Ru₂RhPt in P4mm, no. 99; DFT-PBEsol; bulk modulus 318 GPa
Ti₄Al₃ in P6₃/m, no. 176, (0001) surface plane, t_film = 4.5 Å; DFT-PBEsol; work function 4.43 eV
MnFe₄Pt₃Ni₄ in Pmmm, no. 47, neutral Fe vacancy (V_Fe) (site 1 of 3), vs. pure elements, 48 atoms/cell; DFT-r2SCAN; defect formation energy 1.47 eV
full-Heusler LiRhGa₂; DFT-r2SCAN; density of states within about 0.4 eV of the Fermi level 0.340 states/eV per atom
In₇GaSe₅S₃, Sn atom occupying an In lattice site (Sn_In) (site 1 of 7) in a sheet, substitution level 1/14; DFT-r2SCAN; lattice constant a 3.967 Å; lattice constant b 13.64 Å; height between the outermost atoms 5.487 Å; mean distance from the doped site to its 4 nearest neighbours 2.703 Å; change in area per atom 0.487 %
CaMnOS in Cmc2₁, no. 36, (100) surface plane, t_film = 9.4 Å; HISS (remark: not the ground state); electron affinity 1.99 eV
Cd2Ge in Fm-3m; DFT-PBEsol; volume 22.5 Å³/atom
ZrPd6Zn in P4/mmm, neutral Pd vacancy (site 2 of 2), 32-atom cell, from the pure elements; r2SCAN+D3(BJ); defect formation energy 1.88 eV